Relaxed structures from a DFT study of these cases:
- a Ga vacancy with added 2 H near the interface of Al2O3 on GaN(0001)
- a Ga vacancy near the interface of Al2O3 on GaN(0001)

They can include metastable forms and reference structures, such as a clean host or a free molecule. Learned potentials proposed many of the starting structures, and made any amorphous part.

A periodic cell (Al52Ga74H6N75O79, charge +4, net moment 1 μB), relaxed in r2SCAN:
286
Lattice="11.4785 0 0 -0.4415 11.47 0 -0.3313 -0.3754 23.6772" pbc="T T T"
N 7.871 5.494 0.036
N 0.813 10.085 0.039
N 8.757 2.45 0.101
N 2.543 4.012 0.08
N 10.966 4.788 0.142
N 6.557 0.169 0.242
N 0.352 1.694 0.187
N 4.762 6.263 0.177
N 6.976 8.552 0.162
N 3.92 9.36 0.215
N 1.699 7.061 0.259
N 10.052 7.834 0.292
N 9.174 10.898 0.268
Ga 5.181 1.483 0.674
Ga 2.171 2.201 0.695
Ga 7.372 3.735 0.668
Ga 2.561 10.63 0.743
Ga 10.486 3.009 0.772
Ga 4.328 4.471 0.755
Ga 1.237 5.247 0.81
Ga 9.582 6.006 0.807
Ga 6.569 6.751 0.781
Ga 3.493 7.57 0.834
Ga 0.351 8.351 0.827
Ga 5.685 9.829 0.843
Ga 10.982 11.343 0.784
Ga 8.318 0.73 0.852
Ga 8.697 9.094 0.882
N 5.199 1.456 2.668
N 2.124 2.222 2.667
N 10.507 2.983 2.726
N 7.401 3.736 2.674
N 4.319 4.506 2.719
N 6.537 6.804 2.746
N 2.548 10.641 2.711
N 10.964 11.392 2.734
N 8.301 0.7 2.787
N 1.234 5.272 2.751
N 9.611 6.022 2.759
N 3.443 7.579 2.774
N 0.353 8.328 2.763
N 8.728 9.111 2.813
N 5.653 9.87 2.786
Ga 3.441 0.96 3.323
Ga 0.367 1.718 3.338
Ga 5.647 3.231 3.33
Ga 6.521 0.201 3.371
Ga 8.733 2.496 3.366
Ga 2.559 3.994 3.353
Ga 10.945 4.761 3.38
Ga 7.84 5.508 3.358
Ga 4.77 6.291 3.363
Ga 1.678 7.051 3.384
Ga 10.053 7.81 3.375
Ga 6.963 8.586 3.412
Ga 3.87 9.376 3.37
Ga 0.797 10.111 3.353
Ga 9.196 10.899 3.392
N 6.531 0.206 5.342
N 3.421 0.971 5.299
N 0.367 1.722 5.315
N 8.743 2.486 5.338
N 5.635 3.248 5.304
N 2.546 4.017 5.323
N 10.939 4.765 5.349
N 7.834 5.533 5.322
N 4.753 6.331 5.331
N 1.662 7.054 5.341
N 10.039 7.814 5.336
N 0.773 10.084 5.305
N 6.962 8.626 5.374
N 3.839 9.401 5.353
N 9.223 10.903 5.371
Ga -0.026 -0.067 5.916
Ga 5.186 1.471 5.932
Ga 7.4 3.752 5.94
Ga 4.316 4.537 5.921
Ga 6.528 6.825 5.948
Ga 3.415 7.601 5.945
Ga 0.323 8.309 5.934
Ga 2.489 10.677 5.897
Ga 8.315 0.695 5.958
Ga 2.116 2.248 5.962
Ga 10.512 2.979 5.961
Ga 1.22 5.278 5.972
Ga 9.596 6.03 5.951
Ga 8.75 9.116 5.966
Ga 5.613 9.899 5.958
N 0.251 -0.09 7.929
N 8.38 0.651 7.935
N 5.166 1.464 7.902
N 10.522 2.957 7.949
N 7.396 3.746 7.904
N 4.311 4.575 7.883
N 9.572 6.012 7.924
N 6.534 6.868 7.912
N 3.38 7.647 7.924
N 0.268 8.183 7.9
N 8.771 9.136 7.948
N 5.53 9.926 7.93
N 2.234 10.792 7.904
N 2.115 2.294 7.951
N 1.199 5.285 7.967
H 0.495 9.129 8.264
Ga 6.537 0.225 8.521
Ga 8.73 2.47 8.521
Ga 5.614 3.268 8.488
Ga 2.572 4.063 8.549
Ga 7.808 5.538 8.544
Ga 4.755 6.369 8.479
Ga 6.946 8.681 8.504
N 0.936 10.69 8.53
Ga 3.409 1.044 8.6
Ga 0.397 1.763 8.635
Ga 10.895 4.771 8.572
Ga 1.662 7.053 8.562
Ga 9.993 7.766 8.571
Ga 3.722 9.446 8.55
Ga 9.325 10.877 8.598
N 5.584 3.277 10.428
N 4.754 6.388 10.419
N 6.492 0.283 10.464
N 8.704 2.493 10.463
N 2.568 4.075 10.529
N 7.783 5.565 10.522
N 6.989 8.743 10.453
N 3.75 9.482 10.512
N 3.345 0.982 10.575
N 0.336 1.707 10.639
N 10.86 4.797 10.568
N 1.663 7.134 10.589
N 10.042 7.798 10.57
N 9.288 10.932 10.572
Ga 7.345 3.75 11.042
Ga 6.502 6.928 11.034
Ga 5.61 9.983 11.037
Ga 8.26 0.719 11.14
Ga 5.16 1.53 11.134
Ga 10.42 2.99 11.111
Ga 4.364 4.609 11.051
Ga 1.19 5.301 11.071
Ga 3.476 7.658 11.09
Ga 8.775 9.17 11.129
Ga 2.098 2.324 11.21
Ga 0.282 8.277 11.185
Ga 9.495 6.024 11.283
Ga 2.524 10.724 11.322
Ga 11.306 0.043 11.504
O 0.699 10.09 11.465
H 8.349 0.597 12.672
O 6.59 7.468 12.792
O 7.234 3.342 12.854
O 4.756 4.703 12.918
O 1.011 5.133 12.893
O 3.918 7.602 12.88
O 5.39 10.099 12.873
O 4.947 1.669 12.973
O 1.759 2.556 13.047
O 10.287 2.958 13.048
O 9.233 8.979 12.991
O 8.996 6.175 13.148
O 2.571 10.988 13.26
O 0.418 7.885 13.479
O -0.087 0.129 13.563
Al 8.132 7.706 13.628
H 1.21 8.432 13.643
Al 5.547 3.201 13.75
Al 0.335 3.671 13.732
Al 4.155 6.11 13.831
Al 5.333 8.465 13.819
Al 8.614 2.871 13.863
Al 4.289 11.053 13.918
Al 0.887 6.236 14.305
Al 1.124 11.239 14.296
Al 10.434 9.036 14.432
Al 2.636 2.564 14.582
O 8.532 1.279 14.729
O 10.999 5.096 14.734
O 2.626 6.11 14.689
O 7.025 8.606 14.843
Al 10.112 0.467 14.936
Al 9.249 5.683 14.931
O 4.077 3.473 15.021
O 5.149 6.905 15.017
O 4.338 9.536 14.973
O 5.203 0.645 15.24
O 6.59 2.932 15.234
O 8.882 3.959 15.163
O 9.661 7.571 15.177
O 0.599 9.782 15.219
O 9.394 10.244 15.317
O 2.112 1.031 15.428
O 1.212 3.363 15.354
Al 6.911 1.166 15.63
O 7.541 5.897 15.743
Al 7.904 9.625 16.012
Al 6.521 7.298 16.145
O 10.771 1.391 16.305
Al 7.444 4.137 16.335
O 0.817 6.41 16.293
Al 2.562 6.507 16.416
O 6.98 11 16.45
Al -0.123 4.927 16.511
Al 0.954 2.016 16.683
Al 4.346 3.934 16.748
O 2.576 8.261 16.71
Al 4.11 9.2 16.66
Al 4.651 0.904 16.902
Al 1.007 9.177 16.899
O 9.823 5.75 16.999
Al 9.606 7.528 17.14
O 7.966 8.241 17.108
O 5.314 8.037 17.33
O 6.269 1.494 17.361
O 3.782 2.367 17.39
O 5.928 4.46 17.39
O 3.23 5.207 17.374
O 10.834 8.811 17.401
O 0.003 3.474 17.505
O 4.018 10.743 17.553
Al 9.845 2.343 17.725
O 8.613 3.643 17.703
Al 7.268 0.287 18.063
O 8.822 0.964 18.291
O 1.554 1.419 18.261
O 1.596 9.856 18.455
Al 9.105 5.14 18.68
O 9.739 7.247 19.005
Al 5.085 7.66 19.064
Al 10.305 9.253 19.12
Al 3.319 2.339 19.163
Al 5.904 4.628 19.237
Al 1.577 -0.051 19.262
O 2.129 3.719 19.341
O 1.65 6.653 19.301
O 8.711 10.069 19.312
O 5.996 10.793 19.278
O -0.582 10.967 19.268
O 10.594 2.139 19.387
Al 0.32 3.432 19.438
O 10.749 4.934 19.441
Al 2.922 5.342 19.369
O 4.647 5.995 19.383
O 3.763 8.795 19.413
Al 4.173 10.62 19.465
Al 9.922 0.466 19.608
O 3.474 0.567 19.627
O 4.834 3.264 19.707
O 7.583 5.131 19.66
Al 1.963 8.44 19.657
Al -0.2 6.653 19.833
O 6.515 8.056 19.927
Al 7.167 9.628 19.876
O 0.157 8.491 20.088
O 1.617 -0.314 21.138
O 9.305 0.617 21.317
O 6.766 2.09 21.307
O 0.529 3.586 21.323
O 3.031 5.168 21.292
O 4.019 10.589 21.364
O 3.362 2.287 21.471
O 5.826 4.79 21.498
O 2.07 8.612 21.474
Al 5.28 2.942 21.571
O 8.991 3.848 21.575
O 10.798 6.305 21.56
O 7.278 9.722 21.634
Al 3.189 0.439 21.699
Al 7.63 5.119 21.657
O 8.038 6.902 21.712
O 4.848 7.63 21.742
O 10.049 9.255 21.726
Al 0.497 9.562 21.779
Al 8.372 2.125 21.891
Al 2.231 3.662 21.881
Al 6.648 8.047 21.908
Al 10.621 4.512 21.951
Al 4.484 5.893 21.997
Al 3.683 8.973 22.05
Al 9.638 7.52 22.145
Al 8.787 10.48 22.125
H 0.002 1.308 22.842
H 6.261 -0.246 22.898
H 1.377 6.711 22.916
N 3.112 0.519 23.649
N 5.269 2.864 23.626

A periodic cell (Al52Ga74H6N75O79, charge +4, net moment 1 μB), relaxed in r2SCAN:
286
Lattice="11.4785 0 0 -0.4415 11.47 0 -0.3313 -0.3754 23.6772" pbc="T T T"
N 7.873 5.491 0.037
N 0.811 10.086 0.041
N 8.758 2.45 0.103
N 2.543 4.006 0.082
N 10.968 4.785 0.144
N 6.557 0.166 0.242
N 0.351 1.692 0.187
N 4.764 6.259 0.183
N 6.976 8.549 0.164
N 3.921 9.358 0.214
N 1.7 7.058 0.256
N 10.053 7.832 0.286
N 9.173 10.897 0.264
Ga 5.182 1.48 0.669
Ga 2.17 2.197 0.695
Ga 7.372 3.733 0.666
Ga 2.561 10.627 0.74
Ga 8.318 0.728 0.85
Ga 10.486 3.007 0.773
Ga 4.327 4.467 0.754
Ga 1.238 5.245 0.808
Ga 9.583 6.006 0.805
Ga 6.572 6.747 0.781
Ga 3.493 7.568 0.83
Ga 0.351 8.349 0.821
Ga 5.686 9.825 0.84
Ga 10.979 11.341 0.783
Ga 8.699 9.092 0.877
N 5.201 1.452 2.665
N 2.122 2.217 2.668
N 10.507 2.979 2.728
N 7.402 3.732 2.673
N 4.318 4.5 2.718
N 1.233 5.268 2.749
N 6.538 6.798 2.746
N 2.549 10.637 2.71
N 10.964 11.387 2.733
N 8.304 0.696 2.787
N 9.612 6.019 2.758
N 3.443 7.573 2.771
N 0.353 8.325 2.758
N 8.73 9.107 2.81
N 5.655 9.864 2.785
Ga 3.442 0.956 3.316
Ga 0.365 1.711 3.337
Ga 5.648 3.227 3.325
Ga 0.796 10.106 3.347
Ga 6.523 0.197 3.365
Ga 8.732 2.492 3.364
Ga 2.558 3.991 3.35
Ga 10.945 4.758 3.379
Ga 7.842 5.503 3.357
Ga 4.77 6.285 3.356
Ga 1.676 7.048 3.378
Ga 10.054 7.806 3.372
Ga 6.968 8.579 3.407
Ga 3.872 9.37 3.363
Ga 9.198 10.893 3.393
N 6.536 0.201 5.336
N 3.424 0.969 5.295
N 0.363 1.712 5.315
N 8.74 2.48 5.337
N 5.638 3.244 5.299
N 2.544 4.015 5.322
N 10.936 4.759 5.35
N 7.834 5.525 5.322
N 4.753 6.322 5.325
N 1.656 7.049 5.334
N 10.041 7.809 5.333
N 3.842 9.39 5.349
N 0.776 10.079 5.3
N 6.969 8.615 5.37
N 9.228 10.896 5.376
Ga -0.02 -0.078 5.923
Ga 5.193 1.468 5.919
Ga 2.111 2.245 5.948
Ga 7.4 3.746 5.943
Ga 4.317 4.528 5.915
Ga 6.526 6.816 5.944
Ga 3.411 7.586 5.932
Ga 0.323 8.307 5.933
Ga 5.622 9.89 5.939
Ga 2.494 10.67 5.877
Ga 8.32 0.688 5.956
Ga 10.509 2.972 5.958
Ga 1.216 5.277 5.971
Ga 9.594 6.029 5.952
Ga 8.755 9.107 5.97
N 0.273 -0.107 7.946
N 8.384 0.643 7.936
N 5.178 1.463 7.892
N 2.103 2.29 7.937
N 10.515 2.946 7.945
N 7.393 3.737 7.912
N 4.311 4.559 7.879
N 9.565 6.016 7.922
N 6.524 6.853 7.908
N 3.369 7.62 7.909
N 0.265 8.195 7.895
N 5.545 9.915 7.909
N 2.262 10.789 7.885
N 1.189 5.288 7.967
N 8.775 9.125 7.951
H 0.49 9.129 8.27
Ga 6.542 0.214 8.505
Ga 8.726 2.461 8.531
Ga 5.613 3.263 8.498
Ga 2.565 4.059 8.53
Ga 7.805 5.533 8.546
Ga 4.747 6.353 8.477
Ga 6.951 8.662 8.494
Ga 3.752 9.41 8.491
Ga 3.42 1.062 8.554
Ga 0.388 1.758 8.636
Ga 10.878 4.764 8.559
Ga 1.641 7.063 8.58
Ga 10.004 7.763 8.601
N 0.986 10.726 8.556
Ga 9.318 10.862 8.612
N 6.478 0.264 10.447
N 4.729 6.368 10.421
N 6.964 8.719 10.439
N 8.69 2.479 10.477
N 5.557 3.25 10.452
N 2.555 4.055 10.502
N 10.828 4.786 10.545
N 7.758 5.547 10.524
N 3.734 9.444 10.456
N 3.323 0.976 10.552
N 0.315 1.7 10.641
N 1.622 7.131 10.594
N 10.032 7.786 10.579
N 9.265 10.921 10.579
Ga 1.166 5.282 11
Ga 6.477 6.91 11.031
Ga 5.592 9.962 11.006
Ga 2.395 10.672 10.977
Ga 8.244 0.702 11.147
Ga 5.145 1.489 11.121
Ga 10.407 2.993 11.124
Ga 7.327 3.734 11.05
Ga 4.336 4.595 11.065
Ga 3.434 7.628 11.079
Ga 8.751 9.145 11.125
Ga 2.07 2.322 11.201
Ga 9.473 6.024 11.284
Ga 0.237 8.2 11.413
O 0.677 10.096 11.445
Ga 11.283 0.036 11.51
H 8.297 0.578 12.681
O 1.001 5.103 12.82
O 6.538 7.434 12.793
O 5.391 10.086 12.838
O 7.202 3.316 12.864
O 4.678 4.686 12.944
O 3.852 7.615 12.883
O 4.946 1.543 12.998
O 1.788 2.544 13.038
O 9.129 8.971 12.973
O 10.294 3.003 13.062
O 8.975 6.149 13.151
O 0.199 7.883 13.324
O 2.574 10.769 13.359
H 2.652 9.801 13.511
O -0.088 0.132 13.565
Al 8.084 7.673 13.63
Al 5.534 3.177 13.776
Al 0.348 3.706 13.765
Al 5.309 8.456 13.812
Al 8.614 2.897 13.877
Al 4.048 6.116 13.855
Al 4.428 11.162 13.889
Al 0.825 6.37 14.038
Al 10.446 8.957 14.342
Al 1.044 11.192 14.383
Al 2.629 2.541 14.587
O 8.546 1.297 14.73
O 2.471 6.158 14.7
O -0.384 5.219 14.787
O 6.98 8.591 14.839
Al 10.101 0.443 14.947
O 4.353 9.589 14.942
O 4.083 3.435 15.027
Al 9.27 5.714 14.951
O 5.071 6.907 15.02
O 6.619 2.946 15.245
O 8.927 3.986 15.166
O 9.615 7.576 15.18
O 0.569 9.723 15.241
O 5.265 0.672 15.277
O 1.219 3.327 15.343
O 9.393 10.21 15.254
O 2.129 0.999 15.412
Al 6.963 1.19 15.678
O 7.501 5.901 15.695
Al 7.913 9.605 15.982
Al 6.484 7.291 16.136
O 10.771 1.374 16.308
Al 7.461 4.166 16.337
Al 2.485 6.517 16.446
O 7.03 11.006 16.454
Al -0.128 5.031 16.59
Al 4.107 9.216 16.63
Al 0.938 2.03 16.684
O 0.773 6.509 16.687
O 2.597 8.276 16.68
Al 4.35 3.94 16.754
Al 4.689 0.908 16.934
Al 0.969 9.074 16.906
O 9.748 5.765 16.977
O 7.933 8.238 17.105
Al 9.577 7.546 17.153
O 5.301 8.05 17.324
O 6.306 1.492 17.397
O 3.805 2.366 17.397
O 5.934 4.468 17.39
O 3.236 5.214 17.351
O 10.766 8.853 17.423
O -0.007 3.492 17.481
O 4.033 10.743 17.554
Al 9.849 2.369 17.727
O 8.608 3.66 17.712
Al 7.303 0.266 18.08
O 1.559 1.419 18.245
O 8.839 0.981 18.301
O 1.577 9.822 18.447
Al 9.099 5.182 18.69
O 9.717 7.208 19.009
Al 5.078 7.663 19.053
Al 10.304 9.283 19.131
Al 1.587 -0.062 19.241
Al 3.324 2.337 19.165
Al 5.907 4.628 19.236
O 2.137 3.72 19.33
O 8.707 10.081 19.322
O 6.003 10.785 19.282
O -0.578 10.985 19.289
O 10.608 2.158 19.386
Al 0.329 3.447 19.429
O 10.763 4.942 19.411
Al 2.93 5.343 19.38
O 4.65 5.994 19.38
O 1.676 6.652 19.378
O 3.763 8.798 19.433
Al 4.181 10.614 19.466
Al 9.935 0.493 19.618
O 3.475 0.558 19.615
O 4.839 3.264 19.711
O 7.58 5.133 19.671
Al 1.962 8.439 19.671
Al -0.191 6.652 19.824
O 6.507 8.047 19.927
Al 7.167 9.615 19.878
O 0.143 8.485 20.086
O 1.622 -0.316 21.132
O 9.311 0.625 21.323
O 6.767 2.089 21.312
O 0.535 3.597 21.318
O 3.048 5.148 21.3
O 4.024 10.594 21.368
O 3.36 2.279 21.464
O 5.829 4.788 21.506
O 2.062 8.623 21.486
Al 5.282 2.943 21.569
O 8.996 3.848 21.575
O 10.793 6.298 21.553
O 7.278 9.717 21.636
Al 3.188 0.435 21.697
Al 7.632 5.119 21.654
O 8.036 6.902 21.714
O 10.048 9.258 21.726
O 4.846 7.626 21.751
Al 0.494 9.569 21.78
Al 8.373 2.128 21.894
Al 2.234 3.655 21.884
Al 6.644 8.043 21.909
Al 10.624 4.511 21.954
Al 4.489 5.889 22.003
Al 3.683 8.974 22.046
Al 9.639 7.519 22.137
Al 8.785 10.482 22.12
H 0 1.306 22.843
H 6.262 -0.249 22.898
H 1.378 6.707 22.912
N 3.112 0.517 23.649
N 5.269 2.861 23.625

A periodic cell (Al52Ga74H6N75O79, charge +3), relaxed in r2SCAN:
286
Lattice="11.4785 0 0 -0.4415 11.47 0 -0.3313 -0.3754 23.6772" pbc="T T T"
N 7.873 5.49 0.034
N 0.813 10.081 0.035
N 8.759 2.447 0.1
N 2.542 4.007 0.081
N 10.967 4.784 0.142
N 6.557 0.167 0.239
N 0.352 1.69 0.187
N 4.762 6.259 0.174
N 6.977 8.548 0.159
N 3.921 9.356 0.214
N 1.699 7.058 0.257
N 10.053 7.83 0.289
N 9.174 10.893 0.266
Ga 5.18 1.479 0.679
Ga 2.17 2.196 0.704
Ga 7.373 3.732 0.672
Ga 2.559 10.626 0.75
Ga 10.488 3.005 0.778
Ga 4.327 4.467 0.758
Ga 1.238 5.245 0.816
Ga 9.584 6.004 0.813
Ga 6.569 6.747 0.783
Ga 3.491 7.566 0.838
Ga 0.352 8.349 0.832
Ga 5.686 9.825 0.844
Ga 10.983 11.339 0.791
Ga 8.318 0.726 0.854
Ga 8.699 9.089 0.885
N 5.196 1.454 2.667
N 2.122 2.217 2.67
N 10.508 2.98 2.727
N 7.401 3.735 2.672
N 4.317 4.503 2.717
N 6.536 6.801 2.742
N 2.545 10.637 2.71
N 10.965 11.387 2.734
N 8.3 0.7 2.784
N 1.234 5.272 2.752
N 9.612 6.022 2.758
N 3.442 7.575 2.771
N 0.354 8.328 2.76
N 8.728 9.107 2.811
N 5.653 9.868 2.781
Ga 3.438 0.953 3.336
Ga 5.645 3.228 3.335
Ga 6.52 0.199 3.375
Ga 0.366 1.711 3.353
Ga 8.733 2.494 3.371
Ga 2.557 3.991 3.361
Ga 10.946 4.76 3.387
Ga 7.841 5.508 3.362
Ga 4.768 6.288 3.366
Ga 1.674 7.054 3.398
Ga 10.058 7.812 3.389
Ga 6.963 8.584 3.414
Ga 3.869 9.374 3.374
Ga 0.796 10.107 3.377
Ga 9.196 10.897 3.397
N 6.529 0.206 5.339
N 3.42 0.964 5.303
N 0.362 1.716 5.321
N 8.742 2.488 5.337
N 5.635 3.247 5.302
N 2.544 4.013 5.323
N 10.939 4.766 5.347
N 7.833 5.533 5.32
N 4.753 6.325 5.328
N 1.66 7.058 5.343
N 10.04 7.818 5.338
N 3.843 9.396 5.342
N 0.772 10.084 5.315
N 6.959 8.622 5.369
N 9.214 10.904 5.361
Ga -0.034 -0.08 5.948
Ga 5.182 1.469 5.94
Ga 7.399 3.754 5.944
Ga 4.313 4.533 5.926
Ga 3.414 7.6 5.946
Ga 2.488 10.662 5.927
Ga 8.313 0.695 5.959
Ga 2.113 2.242 5.973
Ga 10.514 2.981 5.969
Ga 1.221 5.283 5.979
Ga 9.598 6.036 5.957
Ga 6.526 6.824 5.951
Ga 0.322 8.315 6.014
Ga 8.748 9.117 5.966
Ga 5.611 9.897 5.959
N 0.189 -0.045 7.935
N 8.377 0.658 7.933
N 5.173 1.474 7.904
N 7.393 3.75 7.905
N 4.312 4.573 7.885
N 9.557 6.011 7.92
N 6.528 6.868 7.912
N 3.386 7.643 7.918
N 0.271 8.208 7.925
N 8.757 9.141 7.938
N 5.533 9.927 7.927
N 2.307 10.804 7.906
N 2.118 2.293 7.955
N 10.52 2.974 7.951
N 1.207 5.275 7.965
H 0.674 9.68 8.372
Ga 6.538 0.228 8.514
Ga 8.732 2.477 8.516
Ga 5.614 3.269 8.49
Ga 2.57 4.059 8.549
Ga 7.807 5.543 8.542
Ga 4.747 6.371 8.477
Ga 1.632 7.083 8.52
Ga 10.029 7.785 8.524
Ga 6.948 8.683 8.498
Ga 3.714 9.451 8.534
Ga 3.408 1.027 8.594
Ga 0.39 1.754 8.626
Ga 10.896 4.787 8.561
N 0.935 10.689 8.571
Ga 9.337 10.88 8.578
N 5.584 3.281 10.434
N 4.751 6.39 10.421
N 6.494 0.285 10.461
N 8.703 2.499 10.461
N 2.566 4.083 10.533
N 7.78 5.569 10.523
N 10.021 7.802 10.547
N 6.984 8.745 10.451
N 3.747 9.485 10.507
N 3.35 0.995 10.579
N 0.335 1.72 10.642
N 10.859 4.808 10.567
N 1.668 7.135 10.578
N 9.284 10.935 10.565
Ga 7.345 3.755 11.041
Ga 4.36 4.612 11.05
Ga 6.498 6.932 11.025
Ga 0.281 8.314 11.015
Ga 5.603 9.985 11.027
Ga 8.263 0.721 11.13
Ga 5.16 1.53 11.129
Ga 10.421 3 11.099
Ga 1.188 5.316 11.068
Ga 3.469 7.663 11.082
Ga 8.773 9.174 11.117
Ga 2.096 2.331 11.203
Ga 9.497 6.037 11.269
Ga 2.511 10.733 11.293
Ga -0.17 0.048 11.478
O 0.693 10.085 11.467
H 8.351 0.617 12.666
O 6.575 7.468 12.788
O 7.235 3.343 12.858
O 4.751 4.697 12.924
O 1.013 5.14 12.895
O 3.908 7.599 12.879
O 5.389 10.101 12.868
O 4.963 1.652 12.978
O 1.759 2.566 13.048
O 10.286 2.964 13.044
O 9.226 8.975 12.989
O 8.983 6.176 13.144
O 2.566 10.999 13.249
O -0.082 0.14 13.56
Al 8.12 7.71 13.611
O 0.4 7.877 13.571
Al 5.55 3.195 13.746
Al 0.333 3.677 13.721
H 1.205 8.418 13.652
Al 4.149 6.11 13.829
Al 5.32 8.468 13.808
Al 8.621 2.865 13.854
Al 4.286 11.07 13.898
Al 1.567 -0.223 14.29
Al 0.885 6.236 14.314
Al 10.448 9.008 14.422
Al 2.627 2.574 14.582
O 8.537 1.276 14.732
O 10.99 5.099 14.734
O 2.626 6.099 14.7
O 7.022 8.601 14.841
Al 10.12 0.454 14.926
Al 9.239 5.683 14.918
O 4.075 3.466 15.027
O 5.144 6.905 15.016
O 4.329 9.54 14.963
O 5.207 0.637 15.242
O 6.584 2.925 15.239
O 8.877 3.957 15.158
O 9.651 7.561 15.188
O 0.604 9.813 15.239
O 9.404 10.23 15.307
O 2.114 1.041 15.428
O 1.199 3.367 15.357
Al 6.914 1.159 15.626
O 7.535 5.89 15.751
Al 7.914 9.615 16.002
Al 6.519 7.297 16.137
O 10.77 1.378 16.305
Al 7.443 4.129 16.332
O 0.818 6.383 16.315
Al 2.558 6.496 16.424
O 6.988 10.991 16.443
Al -0.131 4.91 16.505
Al 4.106 9.195 16.647
Al 0.952 2.007 16.679
O 2.572 8.253 16.713
Al 4.35 3.925 16.75
Al 4.652 0.896 16.9
Al 1.008 9.185 16.898
O 9.819 5.739 17.013
Al 9.606 7.52 17.138
O 7.965 8.239 17.11
O 5.312 8.035 17.326
O 6.272 1.481 17.362
O 3.788 2.36 17.397
O 5.931 4.449 17.396
O 3.237 5.2 17.381
O 10.839 8.802 17.402
O -0.005 3.461 17.508
O 4.016 10.735 17.55
Al 9.847 2.326 17.722
O 8.612 3.624 17.7
Al 7.271 0.271 18.057
O 8.823 0.952 18.293
O 1.551 1.411 18.259
O 1.6 9.852 18.459
Al 9.104 5.117 18.675
O 9.744 7.257 19.01
Al 5.086 7.655 19.058
Al 10.305 9.238 19.12
Al 3.323 2.333 19.168
Al 5.906 4.623 19.241
Al 1.576 -0.057 19.263
O 2.128 3.711 19.339
O 1.652 6.645 19.306
O 8.712 10.062 19.313
O 5.996 10.782 19.273
O -0.582 10.957 19.27
O 10.593 2.128 19.389
Al 0.318 3.424 19.437
O 10.747 4.927 19.442
Al 2.924 5.333 19.369
O 4.649 5.99 19.384
O 3.764 8.788 19.414
Al 4.172 10.612 19.461
Al 9.921 0.454 19.609
O 3.476 0.56 19.625
O 4.835 3.261 19.713
O 7.588 5.122 19.658
Al 1.965 8.433 19.657
Al -0.2 6.648 19.831
O 6.515 8.046 19.924
Al 7.168 9.618 19.873
O 0.162 8.485 20.092
O 1.618 -0.318 21.138
O 9.304 0.609 21.317
O 6.768 2.088 21.305
O 0.53 3.58 21.322
O 3.034 5.158 21.29
O 4.019 10.584 21.361
O 3.359 2.28 21.467
O 5.829 4.787 21.496
O 2.074 8.608 21.474
Al 5.283 2.939 21.576
O 8.994 3.842 21.574
O 10.799 6.3 21.558
O 7.278 9.716 21.631
Al 3.189 0.433 21.703
Al 7.633 5.114 21.663
O 8.039 6.897 21.708
O 4.849 7.625 21.74
O 10.047 9.249 21.722
Al 0.498 9.556 21.78
Al 8.374 2.12 21.894
Al 2.231 3.656 21.885
Al 6.648 8.041 21.91
Al 10.623 4.507 21.954
Al 4.484 5.889 21.998
Al 9.639 7.515 22.145
Al 3.685 8.969 22.052
Al 8.787 10.473 22.126
H 0.003 1.304 22.843
H 6.26 -0.247 22.895
H 1.376 6.707 22.914
N 3.112 0.515 23.649
N 5.269 2.861 23.623
